[phonons alone in PBEsol, at 300 K] tetragonal PdRhH4 in No. 123: 300 K mean free path of conduction electrons = 5.9 nm
[r²SCAN+rVV10] rhombohedral InSbCl6 in No. 146: frequency of the highest optical mode at q = 0 neglecting LO–TO splitting = 272 cm-1, dominant Raman peak position (120–400 cm⁻¹ window) = 250 cm-1, Raman scattering efficiency of the strongest peak in the 120–400 cm⁻¹ range = 302.5 10⁻⁹ per cm and steradian, differential Raman cross-section per unit volume summed over all non-LO lines between 120 and 400 cm⁻¹ = 702.5 10⁻⁹ per cm and steradian, area of the strongest Raman peak at 120–400 cm⁻¹ normalized to the total area above 50 cm⁻¹ (LO phonons omitted) = 31 %